DFT results

Q: What does r2SCAN meta-GGA give for LiYb₂In₃ (P3m1, #156)?
A: The formation enthalpy is -0.46 eV per atom.

Q: What does r2SCAN+U give for Mn2O3(OH) (P21/m)?
A: The formation enthalpy is -1.73 eV per atom.

Q: What does r2SCAN+rVV10 give for Tl4HgTe3 (I4/mcm)?
A: The formation enthalpy is -0.27 eV per atom.

Task: estimate the r2SCAN meta-GGA result for Zr₂Ge (I4/mmm, #139).
Answer: formation enthalpy -0.75 eV per atom

Task: estimate the HSE06 hybrid DFT result for iron trifluoride (Im3̄, #204).
Answer: formation enthalpy -2.69 eV per atom
Experimentally, FeF3 (R-3c) has a formation enthalpy of -1042.3 kJ/mol (298 K).

Q: What does DFT (PBE) give for Cs₅GdTe₄ (Pmmn, #59)?
A: The formation enthalpy is -1.15 eV per atom.

Task: estimate the r2SCAN meta-GGA result for Chevrel-phase AgMo₆Se₈.
Answer: formation enthalpy -0.56 eV per atom

Q: What does r2SCAN+rVV10 give for ordered K₀.₅Na₀.₅CuO₂ (P2/m, #10)?
A: The formation enthalpy is -1.15 eV per atom.

Q: What does r2SCAN+rVV10 give for W₃TeSe₅ (Cmc2₁, #36)?
A: The formation enthalpy is -0.52 eV per atom.

Q: What does HSE06 hybrid DFT give for RaBaW₂O₈ (I4̄, #82)?
A: The formation enthalpy is -2.66 eV per atom.

Task: estimate the r2SCAN meta-GGA result for NaBaVO4 (Cmcm).
Answer: formation enthalpy -2.79 eV per atom

Task: estimate the DFT (PBE) result for NaMnFeH₇ (R3m, #160).
Answer: formation enthalpy 0.09 eV per atom

Task: estimate the r2SCAN+rVV10 result for RbAuBr₂ (R3̄m, #166).
Answer: formation enthalpy -1.02 eV per atom

Q: What does r2SCAN meta-GGA give for YCuGeH (P3̄m1, #164)?
A: The formation enthalpy is -0.62 eV per atom.

Q: What does r2SCAN+rVV10 give for Cs₂BaHgCl₆ (Fm3̄m, #225)?
A: The formation enthalpy is -2.06 eV per atom.

Task: estimate the r2SCAN meta-GGA result for ZnMnO₃ (R3c, #161).
Answer: formation enthalpy -1.81 eV per atom

Q: What does r2SCAN meta-GGA give for BiSnSbO₆ (P312, #149)?
A: The formation enthalpy is -1.60 eV per atom.

Q: What does r2SCAN+rVV10 give for V2Ru (I4/mmm)?
A: The formation enthalpy is -0.37 eV per atom.

Task: estimate the r2SCAN+U result for VWO₄ (C2/m, #12).
Answer: formation enthalpy -2.32 eV per atom

Task: estimate the HSE06 hybrid DFT result for Mg₄TiGe₃O₁₂ (R3, #146).
Answer: formation enthalpy -2.41 eV per atom

Task: estimate the r2SCAN meta-GGA result for zinc-blende AlAs (F-43m).
Answer: formation enthalpy -0.63 eV per atom
Measurements on it find a formation enthalpy of -0.6027 eV/atom (cubic, 298 K).

Task: estimate the r2SCAN meta-GGA result for Li₄ZnF₆ (R3, #146).
Answer: formation enthalpy -2.98 eV per atom

Q: What does DFT (PBE) give for HfTaRu₂ (Fm3̄m, #225) (spin-unpolarized)?
A: The formation enthalpy is -0.52 eV per atom.

Task: estimate the r2SCAN meta-GGA result for YbClF (P4/nmm).
Answer: formation enthalpy -3.38 eV per atom